At the binary-encounter-Bethe (BEB) theory on Hartree-Fock orbitals with an ωB97M-V threshold level, gaseous Sn(nBu)Cl2 (name: butyldichlorotin) (remark: not checked against measurements) shows a total electron-impact ionization cross section at 10 eV of 0.215 Å², a total electron-impact ionization cross section at 12 eV of 0.561 Å², a total electron-impact ionization cross section at 15 eV of 2.68 Å², a total electron-impact ionization cross section at 20 eV of 7.49 Å², a total electron-impact ionization cross section at 30 eV of 14.1 Å² and a total electron-impact ionization cross section at 50 eV of 19.4 Å².

According to optB88-vdW//r2SCAN+rVV10, the reaction Hf(NEtMe)4 → Hf(NEtMe)3* + NEtMe* (Hf(NEtMe)4 = tetrakis(ethylmethylamido)hafnium) on bare Cu(111) (1.48 nm² cell) (remark: r2SCAN+rVV10 missed its lab check on barriers) has an activation barrier (from the adsorbed state) of 0.44 eV and a transition-state energy (relative to the separated reactants) of -1.10 eV.

At the HSE06 level, an In atom (bonded to 2 O at 2.05 to 2.10 Å and 2 As at 2.61 to 2.62 Å; 0.7 Å into the InAs from the interface) in a stack of Al2O3 on In-terminated InAs(001) (remark: one small model of the interface) shows an intrinsic-atomic-orbital (IAO) charge of In (ground state) of 0.80 e.

At the RPBE//rev-vdW-DF2 level, the reaction C2H4* → 2 CH2* on N-terminated ε-TaN(10-11) (remark: not checked against measurements) shows a reaction energy (each species adsorbed separately) of -0.20 eV.

According to r2SCAN, an O atom (bonded to 3 Ga; 2.48 Å from the defect) at interstitial H (charge -1; as a hydroxyl; nearest metals Ga at 2.4 Å, Ga at 2.4 Å, Ga at 2.8 Å, Ga at 3.0 Å and Ga at 3.3 Å) in amorphous Ga2O3 (remark: not checked against measurements; a learned potential made the glass; metals trap two of the electrons, and in HSE06 such forms are almost never as stable as charge +1; includes a lasting rearrangement of the glass; without the cell's charged background, about 0.2 eV higher per unit of positive charge; with the core hole its sign may differ) has an initial-state O 1s binding-energy shift (relative to its element's mean in the defect-free film) of 0.02 eV and an initial-state O 1s binding-energy shift (relative to the same atom without the defect) of -0.09 eV.

According to ωB97X-D3(BJ), the post-reactive complex for InF3 + Al(C2H5)3 → In(C2H5)F2 + Al(C2H5)2F (ligand exchange, gas phase) (spin multiplicity 1) has an entropy at 298 K and 1 bar relative to the separated reactants of -172.6 J/(mol K), a F-Al distance (additional bond between the two reactants) of 1.82 Å, a F-Al Mayer bond order (additional bond between the two reactants) of 0.64 and a total Hirshfeld charge on the first reactant's atoms of -0.08 e.

At the HSE06 on r2SCAN+rVV10 geometries level, tetragonal P42/nmc ZrO2 with Gd substituting 6.25% of the cation sites and charge-compensating vacancies on 1.56% of the O sites (on a (001) polar-phase template at -1% epitaxial strain, in its own energetically favored orientation, one Zr30Gd2O63 quasirandom configuration) (remark: not checked against measurements; 4f levels left out) shows a highest filled level relative to the polar Pca21 film's (aligned at the anions) of -0.12 eV and a lowest empty level relative to the polar Pca21 film's (aligned at the anions) of 0.45 eV.

At the transition-state theory on r2SCAN+rVV10 level, the reaction Mo(MeCp)(CO)2(NO) → Mo(MeCp)(CO)2(NO)* (between the inhibitors; Mo(MeCp)(CO)2(NO) = dicarbonyl(methylcyclopentadienyl)(nitrosyl)molybdenum) at a full inhibitor layer of acetylacetone (enol) (bound by Hacac → C5H7O2* + ½ H2; 3.4 per nm²), less one molecule per cell, on bare TiN(100) (1.78 nm² cell, gas at 10 Pa) (remark: not checked against measurements; from a constrained structure, not a true saddle; the top may be a constrained point on the way into the layer; with estimated vibrations) shows a log10 of the net rate per site in s⁻¹, ignoring competing reactions (150 °C) of -2.0, a log10 of the net rate per site in s⁻¹, ignoring competing reactions (250 °C) of -2.2 and a log10 of the net rate per site in s⁻¹, ignoring competing reactions (350 °C) of -2.3.